Re2W3Ta2Sc2 [#139]; r2SCAN; computed band gap: 0.00 eV
Sn2Ca3O7 [#38]; HSE06; computed band gap: 3.99 eV